| crystal | case | theory | remark | result |
|---|---|---|---|---|
| elementary step BHI* + * → BI* + H* on Mo(321) | - | harmonic transition-state theory on optB88-vdW//rev-vdW-DF2 | the same calculation in rev-vdW-DF2 missed its lab check on barriers; a lower path, on which other bonds change too, may exist; further bonds break past the saddle | base-10 logarithm of the forward reaction rate constant in s⁻¹ at 200 °C 6.0; base-10 logarithm of the forward reaction rate constant in s⁻¹ at 300 °C 7.3; base-10 logarithm of the forward reaction rate constant in s⁻¹ at 400 °C 8.2; log₁₀(k_−1/s⁻¹), reverse step, per site with θ = 1 for each reacting adsorbate, T = 300 °C 5.9 |
| the reaction H2* → 2 H* on Ru(0001) precovered with 7.9 H per nm² | 1.02 nm² cell | harmonic transition-state theory on optB88-vdW//rev-vdW-DF2 | the same calculation in rev-vdW-DF2 missed its lab check on clean surfaces' barriers | base-10 logarithm of the forward reaction rate constant in s⁻¹ at 200 °C 12.3; base-10 logarithm of the forward reaction rate constant in s⁻¹ at 300 °C 12.5; base-10 logarithm of the forward reaction rate constant in s⁻¹ at 400 °C 12.7; log₁₀(k_−1/s⁻¹), reverse step, per site with θ = 1 for each reacting adsorbate, T = 300 °C 7.4; decadic logarithm of the reactive sticking coefficient at 300 °C in the absence of blocking by the layer 0.0 |